{"formula": "gaseous WOI⁺", "case": "triplet, cation of: iodooxotungsten", "xc": "ωB97X-D3(BJ)", "harmonic wavenumber (mode 1 of 3 in ascending order) [cm-1]": 183, "harmonic wavenumber (mode 2 of 3 in ascending order) [cm-1]": 267, "harmonic wavenumber (mode 3 of 3 in ascending order) [cm-1]": 1140}
{"formula": "clean tungsten (110) surface", "case": "reaction HfCp(NMe2)3 → C11H22HfN3* + H* (by C-H scission; HfCp(NMe2)3 = (cyclopentadienyl)tris(dimethylamido)hafnium) at a full inhibitor layer of butanoic acid (bound by nPrCOOH → C4H7O* + O* + ½ H2; 4.0 per nm²), A = 1.48 nm² per cell", "xc": "r2SCAN+rVV10", "remark": "not checked against measurements", "transition-state energy (relative to the separated reactants) [eV]": -0.04, "activation barrier (from the adsorbed state) [eV]": 1.00, "shift of the transition-state energy by the inhibitor (inhibited less uninhibited surface, each at its best site) [eV]": 3.17}
{"formula": "gadolinium- and titanium-doped Pca2_1 HfO2 with the two dopants on 6.25% and 3.12% of the cation sites respectively and 1.56% of the O sites vacant for charge compensation", "case": "fully relaxed at zero stress, one Hf29Gd2TiO63 special quasirandom structure, uniform switching path that exchanges the polar and spacer layers", "xc": "DFT-r2SCAN", "remark": "not checked against measurements; another path to the same state is lower", "switching barrier [meV per formula unit]": 61.1}
{"formula": "Zn at the (10-13)[1-210] symmetric tilt grain boundary of hcp Ru", "case": "replacing Ru at the most compressed boundary site, coverage of one solute atom per 0.67 nm²", "xc": "DFT-r2SCAN", "remark": "this method missed its lab check", "segregation energy from a substitutional site in bulk Ru (negative if bound) [eV]": -0.51}